DFT results

formula, case, functional, remark, result
zinc-blende AlP, "Ga incorporated on the Al sublattice, charge-neutral", HSE06 (partly with r²SCAN force constants) + T-matrix, not checked against measurements, resonance frequency for phonon scattering 3.1 THz
"SiO2(101) (α-cristobalite, single SiOH: 4.9 nm⁻²)", "N atom (in C9H23HfN3; bonded to 2 C and Hf) of the adsorbed product of the step O-Hf(NEtMe)3* + H → O-Hf(NEtMe)2(NMeCHMe)* + H2 (earlier: Hf(NEtMe)4 binds at O-H and loses NEtMe as HNEtMe), adsorption density 0.61 nm⁻²", r²SCAN ΔSCF on r²SCAN+rVV10 geometries, not checked against measurements; the product may have lower forms, change in N 1s binding energy from its value for N bonded to 2 C and one Hf in tetrakis(ethylmethylamido)hafnium(IV) vapour -0.12 eV; initial-state term ΔE_init of the N 1s binding-energy shift from N with 2 C and one Hf as nearest neighbours in Hf(NEtMe)4 vapour 0.43 eV; screening contribution to the N 1s binding energy shift with respect to N bound to 2 C and Hf in gaseous TEMAH -0.55 eV
O vacancy occupied by two H in amorphous In-Ga oxide with In:Ga = 1:2, -, HSE06 (relaxed in HSE06), a learned potential made the glass; not checked against measurements; a larger cell would probably lower r2SCAN's barrier at some sites, "standard deviation σ over sites of the smallest single-jump barrier from two H on metal atoms to molecular H2 in the 0 charge state 0.57 eV; standard deviation across sites of the minimum single-step activation energy for 2 M–H → M–H + OH (M = metal, q = 0) 0.68 eV"
gas-phase reaction Cu(dmp) → Cu + dmp, dmp: 3-dimethylaminopropyl, PBE0-D3(BJ), not checked against measurements, "ΔH_diss(298 K) of the bond 228.7 kJ mol⁻¹; ΔS(298 K, 1 bar) for the reaction 147 J/(mol K)"
amorphous Si3N4 surface with 4.3 NH2 nm⁻² and 4.3 NH nm⁻², "reaction N-H* + MoCl5 → N-MoCl4* + HCl at a full inhibitor layer of acetic acid (bound by AcOH + NH2* → C2H3O2* + NH3; 4.3 per nm²), less one molecule per cell,, 1.16 nm² supercell", HSE06-D3(BJ)//r²SCAN+rVV10, not checked against measurements; its edge-sharing tetrahedra may be unusually reactive; one patch of a glass that a learned potential made; the slab has a lower form, net reaction energy with reactants and products at infinite separation -0.79 eV
melt-quenched amorphous InGaZnO4 (quench rate 270 K/ps), "Ga atom (bonded to 4 O and 1 H; to 4 O without the defect; 1.79 Å from the defect) at an O vacancy holding two H (charge 0; as two H on metals; the missing O was bonded to 2 In and 2 Zn; nearest metals Zn at 1.8 Å, Zn at 2.0 Å, In at 2.2 Å, Ga at 3.4 Å and Ga at 3.5 Å)", LAK on r²SCAN geometries, such values missed their lab check; a learned potential made the glass; includes a lasting rearrangement of the glass, C_Q(⁷¹Ga) 14.9 MHz
"HNEt2 adsorbed on Si(100)-(2×1), with one Cl on each dimer atom", associative (non-dissociative) adsorption at 0.85 nm⁻², HSE06-D3//r²SCAN+rVV10, not checked against measurements, "energy of adsorption, negative when adsorption is favorable -0.36 eV"
bare C54-phase TiSi2(001), "surface Ti atom (bonded to 7 Si, and to O of the adsorbate; level with the adsorbate-free surface's top heavy atom; one of 2 alike) beside reacted H2O2 (split into OH (on Ti) and OH (on Si and Ti)), adsorption density 0.64 nm⁻²", RPBE ΔSCF on r²SCAN+rVV10 geometries, "its lab check passed, but had no case like this; the thin slab distorts; the surface is metastable, as it has a lower form; other products may be lower", Ti 2p3/2 chemical shift referenced to the substrate's own Ti 2p3/2 line 0.66 eV